Calculated properties

* amorphous Si2N2O (1.7 NH2/nm², 3.4 OH/nm², 3.4 NH/nm²), reaction Ru(dmbd)(CO)3 → Ru(dmbd)(CO)2* + CO (Ru(dmbd)(CO)3 = tricarbonyl(2,3-dimethylbutadiene)ruthenium), 1.18 nm² surface unit cell, gas-phase pressure of 10 Pa: transition-state theory on rev-vdW-DF2//r²SCAN+rVV10 (remark: this method missed its lab check on sticking probabilities; its edge-sharing tetrahedra may be unusually reactive; one patch of a glass that a learned potential made; the slab has a lower form) log10 of the net rate per site in s⁻¹, ignoring competing reactions (150 °C) -13.8, log10 of the net rate per site in s⁻¹, ignoring competing reactions (250 °C) -11.5, log10 of the net rate per site in s⁻¹, ignoring competing reactions (350 °C) -9.9, log10 of the net rate per site in s⁻¹, ignoring competing reactions (450 °C) -8.7
* W(110) (clean surface), reaction Hf(NMe2)4 → C8H23HfN4* + H* (by C-H scission; Hf(NMe2)4 = tetrakis(dimethylamido)hafnium) at a full inhibitor layer of hexanethiol (bound by HexSH → C6H13S* + ½ H2; 6.1 per nm²), 1.48 nm² surface unit cell, gas-phase pressure of 10 Pa: transition-state theory on rev-vdW-DF2//r²SCAN+rVV10 (remark: not checked against measurements; from a constrained structure, not a true saddle; the inhibitors move aside, over an unknown barrier; with estimated vibrations) log10 of the rate constant of the reaction from the adsorbed state in s⁻¹ (250 °C) -97.4
* OH-terminated amorphous Ta2O5 (4.7 OH per nm²) carrying O-Ru(C5H5)(CO)2* formed via O-H* + RuCpEt(CO)2 → O-Ru(C5H5)(CO)2* + C2H6, reaction Ru(C5H5)(CO)2* + H2 → RuH(CO)2* + CpH, 1.27 nm² surface unit cell, gas-phase pressure of 10 Pa: transition-state theory on rev-vdW-DF2//r²SCAN+rVV10 (remark: not checked against measurements; a higher saddle may lie on the way; one patch of a glass that a learned potential made; the slab has a lower form) log10 of the rate constant of the reaction from the adsorbed state in s⁻¹ (250 °C) -1.9
* clean TiN (100) facet, reaction [C4H9S]* + InMe3 → Me* + [C4H9S]InMe2 (InMe3 = trimethylindium) at a full inhibitor layer of butanethiol (bound by BuSH → C4H9S* + ½ H2; 5.6 per nm²), less one molecule per cell,, 1.78 nm² surface unit cell, gas-phase pressure of 10 Pa: transition-state theory on rev-vdW-DF2//r²SCAN+rVV10 (remark: not checked against measurements; in the adsorbed product the ligand only bridges to the surface; the reference layer relaxed to a lower form; the separated products may be too high; with estimated vibrations) log10 of the rate constant of desorption of the gaseous product in s⁻¹ (250 °C) 9.7
* amorphous SiO2 with 4.1 OH per nm², reaction O-H* + Ru(EtCp)2 → O-Ru(EtCp)* + EtCpH (Ru(EtCp)2 = bis(ethylcyclopentadienyl)ruthenium) at a full inhibitor layer of acetylacetone (enol) (bound by Hacac → C5H7O2* + H*; 0.7 per nm²), 1.45 nm² cell, gas at 10 Pa: transition-state theory on rev-vdW-DF2//r²SCAN+rVV10 (remark: not checked against measurements; one patch of a glass that a learned potential made; the slab has a lower form; with estimated vibrations) log10 of the rate constant of desorption of the gaseous product in s⁻¹ (250 °C) 1.5, log10 of the reaction probability per collision (250 °C) -17.8
* OH-covered wurtzite CoO(0001) (5.7 bridging OH/nm²) as a model for the native oxide on Co, MoCl5 adsorbed on a full inhibitor layer of butylphosphonic acid (bound by BuPO3H2 → PC4H10O3* + H*; 2.8 per nm²), 1.40 nm² supercell: r²SCAN+rVV10 (remark: not checked against measurements) molecular adsorption energy (negative if bound) -1.95 eV
* a-MoO3 with 4.1 OH/nm² (Mo native oxide model), reaction O-H* + Ru(EtCp)2 → O-Ru(EtCp)* + EtCpH (Ru(EtCp)2 = bis(ethylcyclopentadienyl)ruthenium) at a full inhibitor layer of aniline (bound by aniline + OH* → C6H6N* + H2O; 2.7 per nm²), 1.46 nm² surface unit cell, gas-phase pressure of 10 Pa: transition-state theory on optB88-vdW//r²SCAN+rVV10 (remark: not checked against measurements; a higher saddle may lie on the way; a surface atom is drawn up, over an unknown barrier; no saddle was found; one patch of a glass that a learned potential made; the products lie above the transition state; with estimated vibrations) log10 of the net rate per site in s⁻¹, ignoring competing reactions (150 °C) -11.0, log10 of the net rate per site in s⁻¹, ignoring competing reactions (250 °C) -7.8, log10 of the net rate per site in s⁻¹, ignoring competing reactions (350 °C) -5.9
* Mo(110) (clean surface), MoF6 adsorbed on a full inhibitor layer of pyridine (bound by pyridine → C5H4N* + ½ H2; 4.6 per nm²), 1.54 nm² supercell: r²SCAN+rVV10 (remark: not checked against measurements; the adsorbed precursor is ionized, so this holds only at about one per cell) molecular adsorption energy (negative if bound) -2.41 eV
* a-Al2O3 (7.2 OH/nm²), MoO2Cl2 adsorbed on a full inhibitor layer of (dimethylamino)dimethyl(3,3,3-trifluoropropyl)silane (bound by SiMe2(C2H4CF3)(NMe2) + H* → SiC5H10F3* + C2H7N; 1.8 per nm²), less one molecule per cell,, 1.11 nm² surface unit cell, gas-phase pressure of 10 Pa: transition-state theory on optB88-vdW//r²SCAN+rVV10 (remark: not checked against measurements; one patch of a glass that a learned potential made; the slab has a lower form; with estimated vibrations) log10 of the equilibrium fractional coverage by the intact molecule, ignoring reactions (400 °C) -2.2
* Cu(111) (clean surface), reaction 2 PC6H6O3* → PC6H6O2* + PC6H5O3* + HO* at a full inhibitor layer of phenylphosphonic acid (bound by PhPO3H2 → PC6H6O3* + ½ H2; 4.7 per nm²), 1.48 nm² supercell: transition-state theory on rev-vdW-DF2//r²SCAN+rVV10 (remark: r2SCAN+rVV10 missed its lab check on layers' densities and losses; faster ways of decomposing weren't searched; other bonds change too; the product can fall back, so it assumes a further step that takes 1 s; the products may lie far above their lowest places; with estimated vibrations) log10 of the net rate per site in s⁻¹, ignoring competing reactions (150 °C) -25.6, log10 of the net rate per site in s⁻¹, ignoring competing reactions (250 °C) -20.7, log10 of the net rate per site in s⁻¹, ignoring competing reactions (350 °C) -17.3, log10 of the net rate per site in s⁻¹, ignoring competing reactions (450 °C) -14.9
* amorphous HfO2 slab terminated by 6.7 F per nm², reaction [C6H6N]H* + Ru(EtCp)2 → [C6H6N]Ru(EtCp)* + EtCpH (Ru(EtCp)2 = bis(ethylcyclopentadienyl)ruthenium) at a full inhibitor layer of aniline (bound by aniline → aniline*; 3.3 per nm²), less one molecule per cell,, 1.19 nm² surface unit cell, gas-phase pressure of 10 Pa: transition-state theory on r²SCAN+rVV10 (remark: not checked against measurements; an unconfirmed saddle; one patch of a glass that a learned potential made; other bonds change too; the slab has a lower form; with estimated vibrations) Arrhenius activation energy of the reaction from the adsorbed state (250 °C) 3.08 eV, log10 of the prefactor of the reaction from the adsorbed state in s⁻¹ (250 °C) 13.3, log10 of the rate constant of the reaction from the adsorbed state in s⁻¹ (250 °C) -16.4, log10 of the reverse rate constant in s⁻¹ (250 °C) 3.9, log10 of the reaction probability per collision (250 °C) -25.2
* Ru(0001) (clean surface), reaction [C3H3N2]* + Ru(tmm)(CO)3 → [C3H3N2]Ru(tmm)(CO)2* + CO (Ru(tmm)(CO)3 = tricarbonyl(trimethylenemethane)ruthenium) at a full inhibitor layer of imidazole (bound by imidazole → C3H3N2* + ½ H2; 4.4 per nm²), less one molecule per cell,, 1.57 nm² supercell: rev-vdW-DF2//r²SCAN+rVV10 (remark: not checked against measurements; from a constrained structure, not a true saddle; other bonds change too; the top may be a constrained point on the way into the layer) transition-state energy (relative to the separated reactants) 1.11 eV, activation barrier (from the adsorbed state) 1.76 eV
* hydroxylated wurtzite ZnO(0001), with 5.6 bridging OH per nm², bis(ethylcyclopentadienyl)ruthenium adsorbed on a full inhibitor layer of butanethiol (bound by BuSH + OH* → C4H9S* + H2O; 5.5 per nm²), less one molecule per cell,, 1.44 nm² cell: transition-state theory on optB88-vdW//r²SCAN+rVV10 (remark: not checked against measurements; the polar slab has an unscreened field; with estimated vibrations) log10 of the rate constant of molecular desorption in s⁻¹ (150 °C) 10.4, log10 of the rate constant of molecular desorption in s⁻¹ (250 °C) 11.9, log10 of the rate constant of molecular desorption in s⁻¹ (350 °C) 12.9
* amorphous Si3N4 film surface with NH2 and NH site densities of 4.3 and 4.3 nm⁻², respectively, tetrakis(dimethylamido)hafnium adsorbed on a full inhibitor layer of octylphosphonic acid (bound by OctPO3H2 + NH2* → PC8H18O3* + NH3; 4.3 per nm²), 1.16 nm² supercell: transition-state theory on ωB97M-V//r²SCAN+rVV10 (remark: not checked against measurements; one patch of a glass that a learned potential made; the slab has a lower form; with estimated vibrations) log10 of the rate constant of molecular desorption in s⁻¹ (150 °C) 11.8
* model native oxide of W: a-WO3, 4.1 OH nm⁻², reaction O-H* + MoCl5 → O-MoCl4* + HCl at a full inhibitor layer of acetic acid (bound by AcOH + OH* → C2H3O2* + H2O; 3.4 per nm²), less one molecule per cell,, 1.46 nm² supercell: r²SCAN+rVV10 (remark: an unconfirmed saddle; may be too low, as electrons probably enter the slab's coarsely sampled conduction band; one patch of a glass that a learned potential made) Bader charge of the reacting H atom at the transition state 0.43 e, Bader charge of the reacting Mo atom at the transition state 2.19 e, Bader charge of the reacting Cl atom at the transition state -0.34 e
* bare C54-TiSi2(001), reaction C6H6N* + H2 → aniline + H* at a full inhibitor layer of aniline (bound by aniline → C6H6N* + H*; 4.5 per nm²), 1.57 nm² cell: r²SCAN+rVV10 (remark: the slab has a lower form) H-N distance at the transition state (a bond that the reaction forms) 1.54 Å, H-H distance at the transition state (a bond that the reaction breaks) 0.88 Å, N-Ti distance at the transition state (a bond that the reaction breaks) 2.07 Å, lower bound on the transition state's imaginary frequency 758 cm-1, zero-point correction to the transition-state energy (relative to the separated reactants) 0.10 eV